First-principles data

DFT-r2SCAN run on OsMg2LiH7 (space group P63/mmc) finished: calculated smallest direct gap including spin–orbit coupling (SOC) = 3.61 eV
DFT-r2SCAN run on K2HI2O6Cl (space group Pca21) finished: calculated smallest direct gap including spin–orbit coupling (SOC) = 3.47 eV
r2SCAN+rVV10 run on InAuSe2 (space group P-421m) finished: calculated smallest direct gap including spin–orbit coupling (SOC) = 2.00 eV
DFT-r2SCAN run on Nb4HfS8 (space group P63/mmc) finished: calculated smallest direct gap including spin–orbit coupling (SOC) = 0.28 eV
DFT-r2SCAN run on Rb4PoO4 (space group P-1) finished: calculated smallest direct gap including spin–orbit coupling (SOC) = 2.53 eV
r2SCAN+rVV10 run on RuTlCsCl6 (space group P312) finished: calculated smallest direct gap including spin–orbit coupling (SOC) = 0.83 eV
DFT-r2SCAN run on TaBiCa2O6 (space group P21/m) finished: calculated smallest direct gap including spin–orbit coupling (SOC) = 1.73 eV
DFT-r2SCAN run on Tl3KRb2F6 (space group C2/m) finished: calculated smallest direct gap including spin–orbit coupling (SOC) = 3.79 eV
DFT-r2SCAN run on SnHgLi2F8 (space group Cmmm) finished: calculated smallest direct gap including spin–orbit coupling (SOC) = 3.91 eV
r2SCAN+rVV10 run on VRb3Te2S2 (space group Fmm2) finished: calculated smallest direct gap including spin–orbit coupling (SOC) = 1.09 eV
r2SCAN+rVV10 run on CsPbAs (space group R3m) finished: calculated smallest direct gap including spin–orbit coupling (SOC) = 0.48 eV
r2SCAN+rVV10 run on ThGeI6 (space group P-31m) finished: calculated smallest direct gap including spin–orbit coupling (SOC) = 2.42 eV
DFT-r2SCAN run on Hf2PdPtSn2 (space group Pm) finished: calculated smallest direct gap including spin–orbit coupling (SOC) = 0.68 eV
r2SCAN+rVV10 run on Ta2Se9 (space group C2/c) finished: calculated smallest direct gap including spin–orbit coupling (SOC) = 0.65 eV
r2SCAN+rVV10 run on Sr6TeSe2S3 (space group C2/m) finished: calculated smallest direct gap including spin–orbit coupling (SOC) = 2.24 eV
r2SCAN+rVV10 run on ordered W0.5Mo0.5Te2 (space group Cmm2) finished: calculated smallest direct gap including spin–orbit coupling (SOC) = 0.94 eV